Crystal & Case & Theory & Remark & Result \\
\hline
polar orthorhombic (Pca21) HfO2 with Y on 6.25% of the cation sites and Nb on 6.25% of the cation sites & stress-free, one quasi-random Hf28Y2Nb2O64 cell, single domain, axis 1 the long one and 3 along the polarization as counted from fluorite & HSE06 & not checked against measurements & e33 -1.34 C/m²; e31 -2.10 C/m²; e32 -1.50 C/m²; e15 -0.33 C/m²; e24 0.60 C/m² \\
wurtzite GaN with 41.7% La on the cation sublattice & single-domain, fully relaxed Ga28La20N48 supercell, one special quasi-random structure & LDA & not checked against measurements & e33 1.34 C/m²; e31 -0.92 C/m²; e15 -0.76 C/m²; thin-film piezoelectric stress constant e31,f (clamped) -1.64 C/m² \\
wurtzite GaN with 41.7% In on the cation sublattice & single-domain, fully relaxed Ga28In20N48 supercell, one special quasi-random structure & HSE06 & not checked against measurements & e33 0.95 C/m²; e31 -0.48 C/m²; e15 -0.34 C/m²; thin-film piezoelectric stress constant e31,f (clamped) -0.77 C/m² \\
polar orthorhombic (Pca21) ZrO2 with Ba on 6.25% of the cation sites and compensating vacancies on 3.12% of the O sites & (001) film with ε_xx = ε_yy = 0% in the film plane, one quasirandom Zr30Ba2O62 supercell, monodomain, index 1 for the long axis, index 3 for the polarization direction relative to fluorite & r2SCAN+rVV10 & not checked against measurements & e33 -1.71 C/m²; e31 -1.60 C/m²; e32 -2.30 C/m²; e15 -0.33 C/m²; e24 0.52 C/m² \\
polar orthorhombic (Pca21) ZrO2 with Ga on 6.25% of the cation sites and compensating vacancies on 1.56% of the O sites & (001) film at -2% biaxial strain, one quasi-random Zr30Ga2O63 cell, single domain, axis 1 the long one and 3 along the polarization as counted from fluorite & r2SCAN & not checked against measurements; functionals disagree widely & e33 -0.30 C/m² \\
polar orthorhombic ZrO2 (space group Pca2_1) with 3.12% of the cations replaced by La and 3.12% by Nb & fully relaxed, one Zr30LaNbO64 special quasirandom structure (SQS), single-domain, x_1 along the long axis and x_3 along P, with P referenced to fluorite & PBEsol & not checked against measurements & e33 -1.70 C/m²; e31 -1.84 C/m²; e32 -1.83 C/m²; e15 -0.27 C/m²; e24 0.83 C/m² \\
strontium- and zirconium-codoped wurtzite GaN, with 12.5% and 12.5% of cation sites occupied, respectively & single-domain, fully relaxed Ga36Sr6Zr6N48 supercell, one special quasi-random structure & HSE06 & not checked against measurements & e33 0.94 C/m²; e31 -0.41 C/m²; e15 -0.28 C/m²; thin-film piezoelectric stress constant e31,f (clamped) -0.80 C/m² \\
polar Pca2₁ phase of Hf0.5Zr0.5O2 with 6.25 cat.% Ta and N on 3.12% of anion sites & fully relaxed, one Hf15Zr15Ta2O62N2 special quasirandom structure (SQS), single-domain, x_1 along the long axis and x_3 along P, with P referenced to fluorite & HSE06 & not checked against measurements & e33 -1.30 C/m²; e31 -2.14 C/m²; e32 -1.64 C/m²; e15 -0.39 C/m²; e24 0.61 C/m² \\
lithium- and gallium-codoped wurtzite ZnO, with 25% and 25% of cation sites occupied, respectively & single-domain, fully relaxed Zn24Li12Ga12O48 supercell, one special quasi-random structure & r2SCAN+rVV10 & not checked against measurements & e33 1.31 C/m²; e31 -0.56 C/m²; e15 -0.52 C/m²; thin-film piezoelectric stress constant e31,f (clamped) -1.15 C/m² \\
polar orthorhombic (Pca21) ZrO2 with Y on 6.25% of the cation sites and compensating vacancies on 1.56% of the O sites & (001) film with ε_xx = ε_yy = +3% in the film plane, one quasirandom Zr30Y2O63 supercell, monodomain, index 1 for the long axis, index 3 for the polarization direction relative to fluorite & PBEsol & not checked against measurements & e33 -2.35 C/m²; e31 -3.58 C/m²; e32 -2.37 C/m²; e15 -0.70 C/m²; e24 0.41 C/m² \\
polar orthorhombic (Pca21) ZrO2 with Ba on 3.12% of the cation sites and compensating vacancies on 1.56% of the O sites & (111) film at +2% biaxial strain, one quasi-random Zr31BaO63 cell, single domain, axis 1 the long one and 3 along the polarization as counted from fluorite & r2SCAN & not checked against measurements & e33 -1.50 C/m²; e31 -2.96 C/m²; e32 -2.29 C/m²; e15 -0.55 C/m²; e24 0.57 C/m² \\
polar orthorhombic (Pca21) ZrO2 with Ba on 3.12% of the cation sites and Ta on 6.25% of the cation sites & stress-free, one quasi-random Zr29Ta2BaO64 cell, single domain, axis 1 the long one and 3 along the polarization as counted from fluorite & HSE06 & not checked against measurements & e33 -1.57 C/m²; e31 -2.54 C/m²; e32 -1.86 C/m²; e15 -0.32 C/m²; e24 0.73 C/m² \\